Calculated properties

[rev-vdW-DF2] Ag incorporated at one Ru lattice site in the surface plane of RuAl(110) with mixed Al–Ru termination: height of Ag relative to the top atomic plane of the clean surface = 0.19 Å, Ag displacement from the ideal lattice site = 0.21 Å, shortest Ag–Al distance = 2.67 Å, shortest Ag–Ru distance = 2.99 Å, atoms-in-molecules (AIM) charge of silver = -0.78 e, greatest distance moved by a host atom = 0.11 Å
[rev-vdW-DF2] Ag in place of one Ru atom 2.3 Å below the Ru(10-11) surface: height of Ag relative to the top atomic plane of the clean surface = -2.32 Å, Ag displacement from the ideal lattice site = 0.05 Å, shortest Ag–Ru distance = 2.68 Å, atoms-in-molecules (AIM) charge of silver = -0.09 e, greatest distance moved by a host atom = 0.10 Å